Simulation summary

Q: What does transition-state theory on ωB97M-V//r²SCAN+rVV10 give for the reaction Si-H* + Hf(MeCp)2Me2 → Si-Hf(MeCp)2Me* + CH4 (Hf(MeCp)2Me2 = dimethylbis(methylcyclopentadienyl)hafnium) on H-capped silicon (100)-(2×1) surface, one H on each atom of the dimers (lateral cell area 1.18 nm², under 10 Pa of gas) (remark: r2SCAN+rVV10 missed its lab check on sticking probabilities; crowded by its periodic images)?
A: The log10 of the net rate per site in s⁻¹, ignoring competing reactions (150 °C) is -9.0, the log10 of the net rate per site in s⁻¹, ignoring competing reactions (250 °C) is -7.6, the log10 of the net rate per site in s⁻¹, ignoring competing reactions (350 °C) is -6.7 and the log10 of the net rate per site in s⁻¹, ignoring competing reactions (450 °C) is -6.0.

Task: estimate the ωB97M-V/SMD//B3LYP-D4 result for the transition state in the aqueous cleavage of the Sc-O bond of ScF2(H2O)-OSc(OH)2(H2O) (a cluster model of Sc2O3) by water (3 further explicit waters, in pure water, hydrolysis; at this point: Sc-O breaks).
Answer: Sc-O Wiberg bond order (bond to the leaving group) 0.07, intrinsic atomic orbital charge on the central Sc 1.47 e and intrinsic atomic orbital charge on the leaving O -0.88 e

Task: estimate the HSE06 result for interstitial H in amorphous In-Zn oxide (In:Zn = 1:3) (mean over samples) (remark: a learned potential made the glass; the activation energy is too high, to judge by measurements).
Answer: long-range migration barrier from the deepest site (charge +1) 1.40 eV

Task: estimate the PBE0-D3(BJ)//ωB97X-D3(BJ) result for gaseous BHMeCl (name: chloro(methyl)borane).
Answer: vertical ionization energy 10.84 eV and adiabatic ionization energy 10.48 eV

Task: estimate the PBEsol ΔSCF on r²SCAN+rVV10 geometries result for a C atom (in C11H24HfN3, which has no bond to the surface; bonded to H, 2 C and Hf; one of 5 alike) of reacted HfCp(NMe2)3 (turned into C11H24HfN3 (with H from the slab, with no bond to the surface)) on Ru(0001) with 1 ML of H in fcc sites (surface coverage 0.99 nm⁻²) (remark: not checked against measurements; other products may be lower; the hole is probably overscreened in this small cell; a charge-transfer final state, so the main line may lie higher).
Answer: core-level C 1s binding-energy shift (relative to C bonded to H, 2 C and Hf in gaseous HfCp(NMe2)3, after adding the adsorbate-free surface's work function) 0.77 eV

Q: What does ωB97M-V//ωB97X-D3(BJ) give for the gas-phase dissociation FeCp(OH) → FeCp + OH (remark: not checked against measurements; a ground state's spin is unsure)?
A: The bond dissociation energy at 0 K is 4.62 eV.

Task: estimate the DD-r²SCAN result for a vacancy of Si next to a vacancy of Si in 4H-SiC (P63mc) (on the quasi-cubic site of Si and the quasi-cubic site of Si, net spin 2 μB at charge 0 and 3 μB at charge -1) (remark: the same atoms are lower as another defect; the spin is unsure; may be a broken-symmetry spin state).
Answer: mass-weighted displacement ΔQ between the charge states (0/-1) 0.92 amu^½ Å and largest displacement of an atom between the charge states (0/-1) 0.09 Å

Q: What does r²SCAN+rVV10//rev-vdW-DF2 give for Zn(C2H5)2/Mo(110) (remark: the same calculation in rev-vdW-DF2 missed its lab check; some starts fell apart, so it may be short-lived)?
A: The adsorption energy (negative if bound) is -2.01 eV and the formation energy (against Zn(s), CH4(g) and H2(g)) is 2.21 eV.

Task: estimate the PBEsol result for antisite disorder in cubic rhodium monosilicide (RhSi) (P213) (long-range order parameter S = 0.75, with 1 fully ordered and 0 fully disordered) (remark: the lattice partly rebuilt itself on relaxing; not fully relaxed).
Answer: root-mean-square displacement of the atoms from their lattice sites 0.60 Å and largest principal strain against the perfect crystal at equal volume (in any cell, uncertain by up to 2 points) 2.5 %

Task: estimate the rev-vdW-DF2 result for MoO2Cl adsorbed on the (110) facet of Mo5Si3 with Si as the terminating layer.
Answer: shortest bond from adsorbate Mo to surface Si 2.40 Å, shortest bond from adsorbate Mo to surface Mo 2.72 Å, shortest bond from adsorbate Cl to surface Mo 2.51 Å, shortest bond from adsorbate O to surface Si 1.68 Å, shortest bond from adsorbate O to surface Mo 2.03 Å and Mo-Cl bond length within the adsorbate 2.80 Å

Q: What does HSE06 on r²SCAN geometries give for an H atom (neighbours Ga at 1.54 Å (which has 4 O); nearest O at 2.45 and 2.71 Å) at an O vacancy holding one H (charge -1; as H on metal; the missing O was bonded to 3 Ga; nearest metals Ga at 1.7 Å, Ga at 1.9 Å, Ga at 2.3 Å, Ga at 3.4 Å and Ga at 3.6 Å) in amorphous Ga2O3 (remark: such values missed their lab check, which had only other elements; a learned potential made the glass; metals trap two of the electrons, and in HSE06 such forms are almost never as stable as charge +1)?
A: The quadrupole coupling C_Q of ²H is 0.076 MHz and the field-gradient asymmetry η is 0.12.

Q: What does r²SCAN+rVV10 give for a C atom (bonded to 3 H and Si; one of 3 alike) of intact adsorbed SiMe3(NMe2) on clean W(110) surface (surface coverage 0.88 nm⁻²)?
A: The bond length C-H is 1.09 Å, the bond length C-Si is 1.88 Å and the height above the adsorbate-free surface's top heavy atom is 5.3 Å.